Calculated properties

Compound & Symmetry & Case & Theory & Remark & Result \\
\hline
GaAl₂N₃ & P3m1, #156 & uniaxial strain ∥ [0001]: +1% & PBE+D3 & doubtful & hole mass (harmonic mean over directions) 0.567 m_e \\
TaSnSi₈C₁₀ & R3m, #160 & - & PBEsol & - & volume 11.2 Å³/atom \\
La₂BiAl₃O₉ & Cmmm, #65 & - & PBEsol & doubtful & hole mass (harmonic mean over directions) 1.302 m_e \\
Au2Te2S & - & sheet & PET-OMat-S (machine-learned potential) & - & formation energy 0.14 eV/atom \\